Formula & Symmetry & System & Theory & Remark & Result \\
\hline
Si at the Σ7 (321)[-111] symmetric tilt grain boundary in bcc W & - & substituting for W, 5.32 solute atoms per nm² & LAK + Landauer transport & the same calculation in r2SCAN missed its lab check on pure metals' clean boundaries; the solute changed the boundary's structure; may not be converged & excess specific resistance relative to the clean boundary 0.38 fΩ m²; specific resistance (resistance × area) 1.75 fΩ m²; average electron reflection coefficient 56.0 %; Landauer G/A 0.3193 ×10¹⁵ S/m² \\
amorphous Ga-Zn-O (Ga:Zn = 2:1) containing one interstitial O$_2$ molecule & - & E$_F$ = E$_C$, O$_2$ gas reference & HISS & a learned potential made the glass; not checked against measurements, and a related check on crystals missed; without dispersion & site-to-site spread (1σ) in formation energy next to voids for charge state 0 0.39 eV; site-to-site spread (1σ) in formation energy next to voids for charge state -1 0.30 eV; site-to-site spread (1σ) in formation energy next to voids for charge state -2 0.47 eV \\
interstitial F in amorphous In-Ga-Zn oxide (In:Ga:Zn = 1:1:4) & - & at a site where it rests at charge -1 as a fluoride ion, with F bonded to Zn at 2.12 Å, In at 2.20 Å, In at 2.45 Å, Fermi level at the conduction band minimum, against ½F2 & HSE06 (relaxed in HSE06) & a learned potential made the glass; not checked against measurements; one site in one model & defect formation energy, q = -1 -3.55 eV \\
hydroxylated hexagonal La$_2$O$_3$(0001) with a surface OH concentration of 10.0 × 10¹⁴ cm⁻² & - & Zr atom (in C6H16N2Zr; bonded to 2 N, and to 3 O of the surface) of the adsorbed product of the step O-H* + O-Zr(NEtMe)3* → (O)2Zr(NEtMe)2* + HNEtMe (earlier: Zr(NEtMe)4 binds at O-H and loses NEtMe as HNEtMe), surface coverage 0.83 nm⁻² & HSE06 ΔSCF on r²SCAN+rVV10 geometries & its lab check passed, but had no case like this; one of several forms of this termination; the surface is metastable, as it has a lower form; its calibration, in a metal, may not carry over; the product may have lower forms; a little less sure, as it converged slowly; less sure for a transition metal in a compound & Zr 3d5/2 core ionization energy (relative to the vacuum level of the surface with no adsorbate, calibrated using one experimental peak) 183.68 eV \\
amorphous In-Zn-O with In:Zn = 1:1 & - & mean spectrum of 8 random O atoms, non-defective cell, melt-quench realization 5, spectrum broadened by 1 eV, photon energies calibrated using the experimental ZnO peak & r²SCAN with a full core hole & such values missed their lab check; a learned potential made the glass & O K-edge absorption threshold (taken at a cross-section of 0.25 Mb) 531.66 eV; O K-edge absorption centroid position in the 528–548 eV window 538.21 eV; photon energy of the 1st of 2 absorption maxima at the oxygen K edge 533.7 eV; energy of the 2nd of 2 peaks in the O K-edge XANES 537.5 eV \\
bare (111)-oriented Ir & - & band of the C-C stretch of CH3 bonded to C (2 modes per cell) at the reacting site after the step ZnEt* → Zn* + Et* (earlier: ZnEt2 dissociates at its bond to Et), computational cell 1.0 nm² in area & rev-vdW-DF2 & not checked against measurements; the product may have lower forms & IR intensity per cell with the field normal to the surface 2.1 km/mol \\
cubic Ag & Fm-3m & self-supporting film (orientation (111), thickness 0.71 nm), slab of 3 atomic layers, ordered O adlayer (6.9 atoms/nm²) on the top surface, 300 K, transport along [1-21] & r²SCAN & not checked against measurements; magnetic here, unlike the bulk, perhaps spuriously & ballistic conductance per unit width at E − E$_F$ = -0.2 eV 4.96 G₀/nm; ballistic conductance per unit width at E − E$_F$ = -0.1 eV 5.34 G₀/nm; ballistic conductance per unit width at E − E$_F$ = +0.1 eV 5.63 G₀/nm; ballistic conductance per unit width at E − E$_F$ = +0.2 eV 5.92 G₀/nm \\
amorphous In-Ga-Zn-O (In:Ga:Zn = 3:2:1) & - & O atom (bonded to 1 In and 3 Ga at 1.91 to 2.13 Å), quenched structure 7, no defects & r²SCAN & such values missed their lab check; a learned potential made the glass & oxygen-17 quadrupolar coupling C_Q 1.51 MHz; asymmetry η$_Q$ of the quadrupole coupling tensor 0.71 \\